First-principles data

When the (110) facet of MgAgAs-type ScAuSn (4.5 Å thick film) is calculated with PBEsol, the calculated smallest direct gap is 0.330 eV.